Computed values

Al1 Bi1 Cd1 Te1 (R3m, no. 160) was studied in r2SCAN+rVV10, where its % change in a per 1% change in cell volume equals 0.35 and its percent c-axis strain at 1% volumetric strain equals 0.30.
Co2 O8 P2 Sr1 (P$\bar{1}$, no. 2) was studied in r2SCAN+U, where its % change in a per 1% change in cell volume equals 0.25, its Δb/b (%) per 1% ΔV/V equals 0.28 and its percent c-axis strain at 1% volumetric strain equals 0.37.
MgBeTe2 (I-42d) was studied in r2SCAN+rVV10, where its % change in a per 1% change in cell volume equals 0.28 and its percent c-axis strain at 1% volumetric strain equals 0.44.
Within r2SCAN+rVV10, Sb1 Sc2 Te1 (P6$_3$/mmc, no. 194) is found to have a % change in a per 1% change in cell volume of 0.36 and a percent c-axis strain at 1% volumetric strain of 0.28.